Calculated properties

DFT-r2SCAN predicts that TiNiAl₂(001) surface in Cmcm (9.4 Å film) has an average distance from each atom to its closest neighbor of 2.423 angstrom, a film thickness (nucleus to nucleus) of 8.703 angstrom and a minimum nearest-neighbour distance of 2.340 angstrom. DFT (LDA) predicts that Ni₂In₃Sn in Pn-3m (remark: doubtful) has an average DOS within approximately ±0.4 eV of the Fermi level of 0.487 states/eV per atom. r2SCAN+SOC predicts that RuAl₆Si₂(10-10) surface in P-62m (11.7 Å film) has a workfunction of 3.77 eV. DFT (LDA) predicts that RhPt₄Al₅(101) surface in P4/m (5.6 Å film) has an average DOS within approximately ±0.2 eV of the Fermi level of 0.403 states/eV per atom. r2SCAN+rVV10 gives a Ni atom occupying a Fe lattice site in monoclinic FeAsO₄ in P2₁/c (1 in 8) (remark: not the ground state) a calculated largest gap near E_F of 0.990 eV and a calculated energy of the lowest unoccupied state relative to the highest occupied state of 0.460 eV. DFT-PBEsol gives Co₄Cu(10-11) surface in R-3m (6.4 Å film) an average distance from each atom to its closest neighbor of 2.359 angstrom, a film thickness (nucleus to nucleus) of 5.562 angstrom and a minimum nearest-neighbour distance of 2.315 angstrom. rVV10 predicts that SnPt₃S₂Se₆ in Pm has an average DOS within approximately ±0.4 eV of the Fermi level of 0.165 states/eV per atom. DFT-PBEsol gives MnFe₄(010) surface in Fmmm (3.9 Å film) (remark: doubtful) a surface formation energy of 2.84 J m⁻². DFT-r2SCAN gives A15 Ti3Ir in Pm-3n an average DOS within approximately ±0.4 eV of the Fermi level of 1.236 states/eV per atom. DFT-r2SCAN gives a Cd atom occupying a Cu lattice site in YCuF₆ in R-3 (1 in 4) a unit-cell edge length a of 5.210 angstrom, a c-axis length of 14.52 angstrom, an average bond length at the dopant site (6 nearest neighbors) of 2.108 angstrom and a change in cell volume per atom of 3.600 %. DFT-HSE06 gives a Hf atom occupying a Sc lattice site in ScCoNiGa in F-43m (1 in 8) an average DOS within approximately ±0.4 eV of the Fermi level of 0.293 states/eV per atom, a spin polarization near the Fermi level of 36.12 %, a M_tot per cell of 9.861 μ_B and a maximum spin magnetic moment on a single atom of 1.615 μ_B. DFT (LDA) gives HfVS₂Te₂ in P2/m a net spin moment of 0.19 μ_B/atom. PBEsol+D3 predicts that Na4AlGa3P4H4 in Cm (remark: doubtful: it includes the strain energy of another functional's geometry) has a mixing enthalpy with respect to P63mc NaAlPH and P63mc NaGaPH of 0.856 meV per atom. DFT-r2SCAN predicts that a Bi atom occupying a Sb lattice site (site 1 of 2) in Ba₃Sb₂O in Pbam (1 in 16) has a unit-cell edge length a of 12.56 angstrom, a unit cell dimension b of 12.82 angstrom, a c-axis length of 5.117 angstrom, a mean shortest interatomic distance from the doping site of 2.954 angstrom and a change in cell volume per atom of 0.296 %. PET-OMat-S (machine-learned potential) predicts that I substituting for Se in Sc4BiTe2Se in P2/m (1 in 4) has a substitutional energy of 1.94 eV. DFT-PBEsol predicts that TlMnCl₃(010) surface in Pnma (5.6 Å film) has a surface formation energy of 0.22 J m⁻².